At the r²SCAN level, the tetragonal Fe3 Ir3 Rh2 (1 0 3) surface (P4/mmm, no. 123) shows a surface energy σ of 2.41 J/m^2.
At the r²SCAN level, the orthorhombic Pt2 Ta1 (0 1 0) surface (Cmcm, no. 63) shows a surface energy σ of 1.94 J/m^2.